Q: What does PBEsol give for VTi₃Si₂Ge₂ in Pm, monoclinic (remark: without LO-TO splitting)?
A: The top optical phonon is 408 cm-1.

Q: What does r2SCAN give for ScYN₂ in P4/nmm, tetragonal (remark: without LO-TO splitting)?
A: The top optical phonon is 632 cm-1.

Q: What does PBEsol give for wurtz-stannite AgCd₂GaSe₄?
A: The volume is 26.2 Å³/atom.

Task: estimate the HSE06 result for AuAgCl₆ in R-3, rhombohedral (-1% biaxial strain in the (0001) plane).
Answer: lattice constant a 6.325 Å, lattice constant c 17.36 Å, density 4.287 g/cm³, mean distance to the nearest neighbour 2.386 Å, shortest distance from Ag to its first shell of neighbours 2.729 Å and longest distance from Ag to its first shell of neighbours 2.729 Å

Q: What does rev-vdW-DF2 give for Pd4AuSn in C2/m?
A: The density of states within about 0.2 eV of the Fermi level is 0.427 states/eV per atom.

Q: What does HSE06+D3 give for ScAlO₂Cl₂ in Pmm2, orthorhombic (remark: without LO-TO splitting)?
A: The top optical phonon is 702 cm-1.

Q: What does rVV10 give for Sc₆S₂Se₂Te₅ in C2/m, monoclinic?
A: The lowest optical phonon at the zone centre (negative if imaginary) is 51.82 cm⁻¹.

Task: estimate the r2SCAN result for WTa₃ in Cmmm, orthorhombic (remark: without LO-TO splitting).
Answer: top optical phonon 174 cm-1

Task: estimate the HSE06 result for L10 VPt (+2% uniaxial strain along [001]).
Answer: lowest optical phonon at the zone centre (negative if imaginary) 165.8 cm⁻¹

Q: What does PBEsol give for Co₄Al₃Ge in P4/mmm, tetragonal?
A: The lowest optical phonon at the zone centre (negative if imaginary) is 106.8 cm⁻¹.

Task: estimate the PBEsol result for BeZnPbTe₃ in Cc, monoclinic.
Answer: bulk modulus 34 GPa

Q: What does LDA give for Ga3BNSb3 in Cm?
A: The energy of formation is 0.09 eV/atom.